DFT results

Crystal & Symmetry & Theory & Remark & Result \\
\hline
monoclinic CoYC₂ & Cc & r2SCAN & - & elastic constant (C11) 293 GPa; elastic constant (C12) 117 GPa; elastic constant (C13) 109 GPa; elastic constant (C22) 287 GPa; elastic constant (C23) 107 GPa; elastic constant (C33) 415 GPa \\
Sc3RuIn & Fmmm & r2SCAN & - & elastic constant (C11) 173 GPa; elastic constant (C12) 56.7 GPa; elastic constant (C13) 65.2 GPa; elastic constant (C22) 115 GPa; elastic constant (C23) 43.1 GPa; elastic constant (C33) 112 GPa \\
monoclinic lanthanum niobate & P2/c & r2SCAN & - & elastic constant (C46) -12.2 GPa \\
orthorhombic rubidium pentasulfide & P2₁2₁2₁ & r2SCAN+rVV10 & - & elastic constant (C44) 6.7 GPa; elastic constant (C55) 7.0 GPa; elastic constant (C66) 8.4 GPa \\
triclinic C₁₅H₁₂N₆OPbS₂ & P1̄ & r2SCAN+rVV10 & - & elastic constant (C45) -0.3 GPa; elastic constant (C46) 3.9 GPa; elastic constant (C56) -0.3 GPa \\
MgSiB & R3m & r2SCAN & - & elastic constant (C11) 302 GPa; elastic constant (C12) 44.9 GPa; elastic constant (C13) 23.3 GPa; elastic constant (C33) 167 GPa; elastic constant (C44) 33.0 GPa; elastic constant (C14) -11.7 GPa \\
perovskite holmium scandate & - & r2SCAN & - & elastic constant (C11) 366 GPa; elastic constant (C12) 131 GPa; elastic constant (C13) 131 GPa; elastic constant (C22) 235 GPa; elastic constant (C23) 118 GPa; elastic constant (C33) 311 GPa \\
cubic AuAgMgY & F4̄3m & r2SCAN & - & elastic constant (C11) 109 GPa; elastic constant (C12) 69.3 GPa; elastic constant (C44) 20.9 GPa \\
tetragonal PtNiFe₂N & P4/mmm & r2SCAN & - & elastic constant (C11) 349 GPa; elastic constant (C12) 137 GPa; elastic constant (C13) 157 GPa; elastic constant (C33) 378 GPa; elastic constant (C44) 90.5 GPa; elastic constant (C66) 20.0 GPa \\
AlTa4S8 & P63/mmc & r2SCAN & - & elastic constant (C11) 229 GPa; elastic constant (C12) 62.1 GPa; elastic constant (C13) 41.5 GPa; elastic constant (C33) 137 GPa; elastic constant (C44) 50.4 GPa \\
cubic perovskite FeBaO₃ & - & r2SCAN+U & - & elastic constant (C11) 246 GPa; elastic constant (C12) 101 GPa; elastic constant (C44) 114 GPa \\
anhydrite (CaSO4) & Cmcm & r2SCAN & - & elastic constant (C11) 137 GPa; elastic constant (C12) 36.9 GPa; elastic constant (C13) 12.9 GPa; elastic constant (C22) 146 GPa; elastic constant (C23) 36.0 GPa; elastic constant (C33) 167 GPa \\
triclinic GaSe₂ & P1 & r2SCAN+rVV10 & - & elastic constant (C45) -0.8 GPa; elastic constant (C46) -6.5 GPa; elastic constant (C56) -7.7 GPa \\
tetragonal PdNiSb & P4/nmm & r2SCAN & elastically unstable & elastic constant (C11) 164 GPa; elastic constant (C12) 111 GPa; elastic constant (C13) 115 GPa; elastic constant (C33) 222 GPa; elastic constant (C44) -31.8 GPa; elastic constant (C66) 34.0 GPa \\
orthorhombic In₅Zn₃Ba₂ & Ibam & r2SCAN & - & elastic constant (C11) 74.8 GPa; elastic constant (C12) 35.0 GPa; elastic constant (C13) 34.3 GPa; elastic constant (C22) 76.1 GPa; elastic constant (C23) 21.8 GPa; elastic constant (C33) 76.4 GPa \\
trigonal Ga₂ZnY₃ & P3̄m1 & r2SCAN & - & elastic constant (C11) 138 GPa; elastic constant (C12) 42.4 GPa; elastic constant (C13) 30.0 GPa; elastic constant (C33) 149 GPa; elastic constant (C44) 35.5 GPa; elastic constant (C14) -16.7 GPa \\
Sr2NiTaO6 & Fm-3m & r2SCAN+U & - & elastic constant (C11) 214 GPa; elastic constant (C12) 133 GPa; elastic constant (C44) 97.2 GPa \\
monoclinic Sn₄Mg₂La₃ & C2/m & r2SCAN & - & elastic constant (C46) 4.6 GPa \\
tetragonal ordered TiNiCuIn₀.₅Ga₀.₅ & P4̄m2 & r2SCAN & - & elastic constant (C11) 264 GPa; elastic constant (C12) 69.9 GPa; elastic constant (C13) 140 GPa; elastic constant (C33) 193 GPa; elastic constant (C44) 96.8 GPa; elastic constant (C66) 27.4 GPa \\
orthorhombic BiSnInLa & Pmmm & r2SCAN+rVV10 & - & elastic constant (C11) 86.0 GPa; elastic constant (C12) 46.2 GPa; elastic constant (C13) 45.4 GPa; elastic constant (C22) 82.0 GPa; elastic constant (C23) 43.8 GPa; elastic constant (C33) 82.3 GPa \\
Sr8CuIn2 & C2/m & r2SCAN & - & elastic constant (C46) 3.3 GPa \\
triclinic AuY₃S₆ & P1̄ & r2SCAN & - & elastic constant (C44) 30.4 GPa; elastic constant (C55) 34.4 GPa; elastic constant (C66) 19.1 GPa; elastic constant (C14) 0.9 GPa; elastic constant (C15) 1.6 GPa; elastic constant (C16) 7.3 GPa \\
Sr3AsN & Pnma & r2SCAN+rVV10 & - & elastic constant (C44) 35.4 GPa; elastic constant (C55) 35.9 GPa; elastic constant (C66) 38.2 GPa \\
tetragonal MnCrV & P4mm & r2SCAN & - & elastic constant (C11) 222 GPa; elastic constant (C12) 41.0 GPa; elastic constant (C13) 26.9 GPa; elastic constant (C33) 262 GPa; elastic constant (C44) 77.5 GPa; elastic constant (C66) 82.6 GPa \\